Computed values

Within r2SCAN, monoclinic Sr2CdWO6(001) (terminated by 2 O, with CdW beneath, from the bulk band edges) is found to have a VBM depth below vacuum of 6.5 eV. O vacancy in Ba3SiO5 (I4/mcm) (site 4c at 0 0 0) was studied in r2SCAN with HSE06 band edges (remark: further charges may be stable), where its no. of unpaired e⁻ (charge +2) equals 0.00, its no. of unpaired e⁻ (charge +1) equals 1 and its no. of unpaired e⁻ (charge 0) equals 0.00. Within HSE06, the Ga-vacancy pair (Ga_Sb–Vac_Sb) in gallium(III) antimonide (remark: Ga_Sb–v_Sb(-3) can rearrange into a lower defect; the host may rearrange around Ga_Sb–v_Sb(-3); Ga_Sb–v_Sb can rearrange into a lower defect; v_Sb(-1) can rearrange into a lower defect; v_Sb can rearrange into a lower defect) is found to have an E_bind (Ga_Sb′′ + Vac_Sb′ ⇌ (Ga_Sb-Vac_Sb)′′′, > 0 is attractive) of 0.11 eV. The P-H pair (P_N–H_i) in gallium mononitride was studied in r2SCAN, where its E_bind (P_N^{×} + H_i^{•} ⇌ (P_N-H_i)^{•}, > 0 is attractive) equals 0.04 eV and its E_bind (P_N^{×} + H_i′ ⇌ (P_N-H_i)′, > 0 is attractive) equals 0.34 eV. Antisite Sn on the Zn sublattice (Sn_Zn) in copper zinc tin sulphide (#31) (in the growth that favours it most) was studied in r2SCAN with HSE06 band edges (remark: further charges may be stable), where its E_form at the VBM (q = +2) equals 0.10 eV, its E_form at the VBM (q = +1) equals 0.58 eV and its E_form at the VBM (q = 0) equals 1.27 eV. Within r2SCAN, In migration by the interstitial mechanism in TiO2 (P42/mnm) (rutile, charge +3) (remark: In r2SCAN a form with the displaced host atom further from the guest, or the host further rearranged, lies up to 0.5 eV below the lowest compact form) is found to have a 3D migration barrier of 1.05 eV. Within r2SCAN+rVV10 with HSE06 band edges, a Zn vacancy defect (Vac_Zn) in CdZn2Te3 (#9) (site 4a at 0.0 0.25 0.5, in the growth that favours it most) is found to have an E_form at the VBM (q = +3) of 2.38 eV, an E_form at the VBM (q = +2) of 2.16 eV, an E_form at the VBM (q = 0) of 1.77 eV and an E_form at the VBM (q = -2) of 2.53 eV. Within r2SCAN+rVV10, Ba4Pt(001) (#10) (Ba-terminated, with Ba and Pt beneath) is found to have an outward relaxation of surface Ba atoms relative to the slab center of -0.30 Å. Ir on Zn's site in ZnInGaO4 (R3m) was studied in DD-RSH-CAM (remark: further charges may be stable), where its ZPL (e⁻ capture at q = +3) equals 2.54 eV, its Franck–Condon relaxation energy on electron trapping by the +3 charge state equals 1.24 eV, its average vibrational quantum for electron capture by a centre of charge +3 equals 80 meV, its lower bound on the electron–phonon coupling strength (Huang–Rhys S) for electron capture at defect charge +3 equals 15.5, its classical energy barrier to non-radiative electron capture by the defect in charge state +3 equals 0.34 eV and its peak emission energy Eem for electron capture at charge +3 (if radiative) equals 1.29 eV. Within r2SCAN with HSE06 band edges, S on Sb's site in α-AgSbS2 (C2/c) is found to have a ZPL (e⁻ capture at q = 0) of 1.27 eV, a Franck–Condon relaxation energy on electron trapping by the 0 charge state of 0.50 eV, an average vibrational quantum for electron capture by a centre of charge 0 of 20 meV, a classical energy barrier to non-radiative electron capture by the defect in charge state 0 of 0.30 eV, a peak emission energy Eem for electron capture at charge 0 (if radiative) of 0.77 eV and a PL FWHM (300 K, electron capture, initial charge 0) of 0.39 eV. monoclinic zinc diarsenide(100) (ZnAs-terminated, with 2 As beneath) was studied in r2SCAN, where its isotropic surface stress f (tensile positive) equals -0.1 N/m. Within r2SCAN with HSE06 band edges, a Zn vacancy defect (Vac_Zn) in BaZn(BO3)F (#174) is found to have a (-1/-2) level relative to the valence band maximum of 2.53 eV and a (-1/-2) level's depth below the conduction band minimum of 2.94 eV. Within r2SCAN, SrIr(001) (#63) (SrIr-terminated, with SrIr beneath) is found to have a work function Φ of 2.9 eV. Interstitial S in As2SeS2 (P21/c) was studied in r2SCAN+rVV10 with HSE06 band edges, where its PL FWHM (300 K, electron capture, initial charge +1) equals 0.29 eV. The P-P pair (P_Te–P_Te) in zinc telluride was studied in r2SCAN, where its E_bind (P_Te′ + P_Te′ ⇌ (P_Te-P_Te)′′, > 0 is attractive) equals -0.35 eV. The (013) surface of La5N4F (Immm) (ending in half a plane of F over La) was studied in r2SCAN, where its work function Φ equals 2.9 eV.